Simulation summary

methylated a-SiO$_2$ representing SiOCH, with surface densities of 2.8 nm⁻² for Si-CH$_3$ and 1.4 nm⁻² for OH, reaction [C2H3O2]* + HfCl4 → Cl* + [C2H3O2]HfCl3 at a full inhibitor layer of acetic acid (bound by AcOH + OH* → C2H3O2* + H2O; 0.7 per nm²), lateral cell area 1.45 nm², under 10 Pa of gas; transition-state theory on HSE06-D3(BJ)//r2SCAN+rVV10 (remark: not checked against measurements; one patch of a glass that a learned potential made; the slab may have a lower form; with estimated vibrations); log10 of net reaction events per site per second at 150 °C, disregarding competing reactions -5.0; log10 of net reaction events per site per second at 250 °C, disregarding competing reactions -3.8; log10 of net reaction events per site per second at 350 °C, disregarding competing reactions -3.4